When a Se vacancy with added 2 H near the interface of amorphous HfO2 on monolayer WSe2 (1.6 Å into the monolayer WSe2 from interface 1) is calculated with r2SCAN+rVV10 (remark: one site in one model; the same calculation in HSE06 missed its lab check), the thermodynamic charge transition level ε(+2/+1) relative to the valence band maximum of monolayer WSe$_{2}$ is 0.26 eV, the thermodynamic charge transition level ε(+1/0) relative to the valence band maximum of monolayer WSe$_{2}$ is 0.36 eV, the thermodynamic charge transition level ε(0/-1) relative to the valence band maximum of monolayer WSe$_{2}$ is 0.98 eV and the thermodynamic charge transition level ε(-1/-2) relative to the valence band maximum of monolayer WSe$_{2}$ is 1.30 eV.